First-principles data

Q: What does r2SCAN give for Ti6Sb2P (P-62m)?
A: The colour CIELAB (L*) is 76, the colour CIELAB (a*) is 6, the colour CIELAB (b*) is 5 and the colour CIELAB (C*) is 8.

Task: estimate the r2SCAN result for Al2ZnPt (Cmcm).
Answer: colour CIELAB (L*) 78, colour CIELAB (a*) 5, colour CIELAB (b*) -1 and colour CIELAB (C*) 5

Task: estimate the r2SCAN result for Ta4Cr3 (P6/mmm).
Answer: colour CIELAB (L*) 83, colour CIELAB (a*) 0.00, colour CIELAB (b*) 0.00 and colour CIELAB (C*) 0.00

Q: What does r2SCAN+rVV10 give for rock-salt BiY (Fm-3m)?
A: The colour CIELAB (L*) is 70, the colour CIELAB (a*) is 0.00, the colour CIELAB (b*) is 0.00 and the colour CIELAB (C*) is 0.00.

Q: What does r2SCAN give for Al4InZn3Ba2 (P-4m2)?
A: The colour CIELAB (L*) is 79, the colour CIELAB (a*) is 3, the colour CIELAB (b*) is -2 and the colour CIELAB (C*) is 4.

Q: What does r2SCAN+rVV10 give for Y3Se4 (C2/m)?
A: The colour CIELAB (L*) is 45, the colour CIELAB (a*) is -2, the colour CIELAB (b*) is -13 and the colour CIELAB (C*) is 13.

Task: estimate the r2SCAN result for V4Ru5Cu (P4/mmm).
Answer: colour CIELAB (L*) 84, colour CIELAB (a*) -1, colour CIELAB (b*) -1 and colour CIELAB (C*) 1

Q: What does r2SCAN give for Al3V4Ti2C3 (C2/c)?
A: The colour CIELAB (L*) is 74, the colour CIELAB (a*) is -2, the colour CIELAB (b*) is 1 and the colour CIELAB (C*) is 2.